Computed values

DFT (r2SCAN) predicts that OsFeP2 in Pmc21 has a mass density of 10.30 g/cc, a mean NN distance of 2.198 Å, an a-axis length of 3.096 Å, a b of 6.003 Å, a c-axis length of 5.343 Å and an average bond length from Os to its 6 closest atoms of 2.442 Å.